At the HSE level, Ba2 Dy1 Nb1 O6 (Fm-3m) (remark: 4f levels left out) shows a theoretical band gap Eg of 4.49 eV.

According to r²SCAN, Sr2GaCmO5 (Fmmm) has a theoretical band gap Eg of 3.56 eV.